InGaZnO4 (amorphous, low density, 4.75 g/cm³), O atom (bonded to 1 In, 1 Ga and 1 Zn; 2.93 Å from the defect) at an O vacancy holding one H (charge -1; as H on metal; the missing O was bonded to 2 In, 1 Ga and 1 Zn; nearest metals Zn at 2.1 Å, Ga at 2.2 Å, In at 2.6 Å, Ga at 3.2 Å and In at 3.2 Å)
functional: LAK on r2SCAN geometries
remark: such values missed their lab check; a learned potential made the glass; it may ionize in a larger cell; metals trap two of the electrons, and in HSE06 such forms are almost never as stable as charge +1; includes a lasting rearrangement of the glass
quadrupole coupling C_Q of ¹⁷O: 3.98 MHz